Calculated properties

- AlNi in R-3m, +3% isotropic strain within the (0001) plane: PET-MAD-S 1.6 (machine-learned potential) energy relative to the unstrained cell 14.81 meV/atom, mean in-plane stress, positive in tension 5.990 GPa
- V12AlSn3 in Pmmm, +1.5% isotropic strain within the (100) plane: r²SCAN lattice constant a 4.829 Å, lattice constant b 5.009 Å, lattice constant c 9.870 Å, density 6.916 g/cm³, mean distance to the nearest neighbour 2.462 Å, shortest distance from Al to its first shell of neighbours 2.658 Å
- double perovskite Ba2CaIrO6: PW91 (remark: not the ground state) largest spin moment on one atom 1.368 μB
- Mo4Se5Te3 in P3m1: HSE06@PBE theoretical band gap 0.89 eV
- chalcopyrite-type zinc tin phosphide: GGA-PBEsol mean electron effective mass 0.07 m_e
- rutile titania in P4_2/mnm, uniaxial strain ∥ [001]: +2%, transverse dimensions constant: Buckingham (force field) lowest optical phonon at the zone centre (negative if imaginary) 153.3 cm⁻¹
- tetragonal SRO in I4/mcm, +1.5% strain applied along the [100] axis: PW91 net magnetic moment 0.36 μB/atom; vs expt.: unstrained SrRuO3 (orthorhombic perovskite, Pnma): saturation moment per atom 0.28 μB
- anatase hafnia in I4_1/amd: GW (G₀W₀@PBEsol) theoretical smallest direct gap 6.803 eV; vs expt.: HfO2 (phase not stated): smallest direct gap 5.9 eV
- CsCl-type LaMg: PET-OMat-S (machine-learned potential) bulk modulus 32 GPa
- Al4HfZrC5 in R3m, +3% isotropic strain within the (0001) plane: r²SCAN volume 12.5 Å³/atom
- BaSnO2S in P4/mmm, at 6 GPa: DFT-LDA volume 16.7 Å³/atom
- Mg2ZrTiO6 in Fm-3m: MACE-MPA-0 (machine-learned potential) lowest optical phonon at the zone centre (negative if imaginary) -297.5 cm⁻¹
- HfTaO4 in P2_1/c: SevenNet-0 (machine-learned potential) volume 12.4 Å³/atom
- Sn2Ge5Si5 in P3m1, +2% strain applied along the [11-20] axis: MACE-MPA-0 (machine-learned potential) energy relative to the unstrained cell 2.493 meV/atom, uniaxial stress, positive in tension 1.657 GPa
- bismuth telluride chloride in P6_3mc: MACE-MPA-0+D3(BJ) (machine-learned potential) volume 32.6 Å³/atom
- IrCu2Al in R3m: PET-OMat-S (machine-learned potential) formation energy -0.24 eV/atom
- chalcopyrite silver aluminium telluride, +1.5% isotropic strain within the (001) plane: PBE+D3(BJ) mean electron effective mass 0.12 m_e
- HgZnSeTe in R3m: PET-MAD-S 1.6 (machine-learned potential) bulk modulus 46 GPa
- Mg3Cd3Zn2O8 in Pmm2, +3% isotropic strain within the (001) plane: r²SCAN energy relative to the unstrained cell 15.85 meV/atom, mean in-plane stress, positive in tension 7.754 GPa
- CuAu-ordered Ga2SbAs in P-4m2, +0.8% isotropic strain within the (110) plane: SCAN theoretical band gap 0.00 eV; vs expt.: unstrained GaAs0.5Sb0.5 (alloy, F-43m): band gap 0.81 eV
- Mo2SSe2Te in P3m1: HSE theoretical band gap 0.86 eV
- SnPtS4, sheet: HSE ionization energy 6.75 eV
- RbNaCuBr4 in I-4m2: r²SCAN net magnetic moment 0.14 μB/atom
- WTiO4 in Cmmm, -1.5% biaxial strain in the (001) plane: GGA-PBE density of states within about 0.2 eV of the Fermi level 0.645 states/eV per atom, energy relative to the unstrained cell 6.479 meV/atom, mean in-plane stress, positive in tension -6.051 GPa